| Compound | Case | Theory | Work function [eV] |
|---|---|---|---|
| Zr3RuW2Si3 | (010) film, about 12 Å thick ({10-10} on the underlying hexagonal axes), with C for the outermost Si | DFT (PBE) | 3.5 |